Calculated properties

formula & method & remark & 0 K dissociation energy [eV] \\
\hline
gas-phase Br-loss channel [ScCl2Br]⁺ → [ScCl2]⁺ + Br & ωB97M-V//ωB97X-D3(BJ) & not checked against measurements & 1.06 \\
AlBr⁻ + Br dissociation channel of isolated AlBr2⁻ & ωB97M-V//ωB97X-D3(BJ) & not checked against measurements & 4.58 \\